Simulation summary

1. WZn6 in Fm-3m, Ta substituting for W, 1 in 4: r2SCAN-L density of states within about 0.4 eV of the Fermi level 0.541 states/eV per atom
2. triclinic Zr4N3 in P-1, Ti at the Zr position (TiZr) (5-fold site), 1/16 substitution: WC density of states within about 0.4 eV of the Fermi level 0.385 states/eV per atom
3. rhombohedral Ni3O8 in R-3, N at the O position (NO) (4-fold site), 1/24 substitution: DFT (r2SCAN) (remark: not the ground state) density of states within about 0.4 eV of the Fermi level 0.254 states/eV per atom, spin polarisation near the Fermi level 91.59 %, net spin moment of the cell 11 μB, largest spin moment on one atom 1.371 μB
4. tetragonal Pt5InGe in P4/mmm, Ag at the Pt position (AgPt) (12-fold site), 1/20 substitution: SOGGA density of states within about 0.4 eV of the Fermi level 0.392 states/eV per atom
5. Ba2AuZn3 in Fmmm, neutral Au vacancy, 36-atom cell: DFT (PBEsol) density of states within about 0.4 eV of the Fermi level 0.698 states/eV per atom
6. TiNbMoCo in F-43m, Cu substituting for Co, 1 in 8: DFT (PBEsol) density of states within about 0.4 eV of the Fermi level 0.744 states/eV per atom, spin polarisation near the Fermi level 2.84 %, largest spin moment on one atom 0.146 μB
7. trigonal Pd2Ge in P31m: hybrid DFT (HSE06) density of states within about 0.4 eV of the Fermi level 0.181 states/eV per atom
8. HfNbRh6 in P4/mmm, neutral Rh vacancy (site 2 of 2), 32-atom cell: DFT (PBEsol) density of states within about 0.4 eV of the Fermi level 0.818 states/eV per atom
9. tetragonal Mg2PdAu4Zn in P4/mmm, Hg at the Au position (HgAu), 1/16 substitution: hybrid DFT (HSE06) density of states within about 0.4 eV of the Fermi level 0.248 states/eV per atom
10. tetragonal CaPtGa5 in P4/mmm, Cd at the Ga position (CdGa) (12-fold site), 1/20 substitution: optB86b-vdW density of states within about 0.4 eV of the Fermi level 0.313 states/eV per atom
11. V2Pd in Fd-3m, Cd substituting for Pd, 1 in 8: WC density of states within about 0.4 eV of the Fermi level 0.971 states/eV per atom
12. NiAs-type aluminum arsenide, Si at the As position (SiAs), 1/36 substitution: DFT (PBEsol) density of states within about 0.4 eV of the Fermi level 0.256 states/eV per atom
13. tetragonal La3RuTe2 in I4/mmm, K at the La position (KLa) (6-fold site), 1/15 substitution: MS-PBEl density of states within about 0.4 eV of the Fermi level 0.414 states/eV per atom
14. L12 trinickel silicide, Cd at the Ni position (CdNi), 1/24 substitution: DFT (PBEsol) density of states within about 0.4 eV of the Fermi level 0.491 states/eV per atom
15. tetragonal CoPt4Ni4 in I4/mmm, Fe at the Ni position (FeNi), 1/12 substitution: OFR2 density of states within about 0.4 eV of the Fermi level 1.186 states/eV per atom, spin polarisation near the Fermi level -48.35 %, net spin moment of the cell 21.37 μB, largest spin moment on one atom 3.106 μB
16. tetragonal TiNbZn2 in P4/mmm: r2SCAN+SOC density of states within about 0.4 eV of the Fermi level 0.642 states/eV per atom
17. orthorhombic CaAgAu3P2 in Amm2: DFT (PBEsol) density of states within about 0.4 eV of the Fermi level 0.203 states/eV per atom
18. orthorhombic Sc3Hf4Zr4 in Immm: TASK density of states within about 0.4 eV of the Fermi level 1.152 states/eV per atom
19. Co4Ni2Al9 in R3: DFT (r2SCAN) density of states within about 0.4 eV of the Fermi level 0.607 states/eV per atom, energy of mixing from Co2Al3 and Ni2Al3 in the P-3m1 structure -2.634 meV/atom
20. NbNi5 in P-1: DFT (r2SCAN) density of states within about 0.4 eV of the Fermi level 0.918 states/eV per atom
21. orthorhombic Ba2Ti2Fe2As4O in Fmmm, P at the As position (PAs) (next to 4 Ti), 1/12 substitution: DFT (PBEsol) density of states within about 0.4 eV of the Fermi level 0.667 states/eV per atom
22. La3Au8In3 in C2/m, neutral Au vacancy (6-fold site), 28-atom cell: mBEEF density of states within about 0.4 eV of the Fermi level 0.528 states/eV per atom
23. cubic AgIn3 in Pm-3m, neutral Ag-on-In antisite (AgIn) (8-fold site), cell size N_atoms = 24: DFT (r2SCAN) (remark: doubtful) density of states within about 0.4 eV of the Fermi level 0.388 states/eV per atom
24. rock-salt ZrC in Fm-3m, Sb substituting for Zr, 1 in 16: DFT (PBEsol) density of states within about 0.4 eV of the Fermi level 0.201 states/eV per atom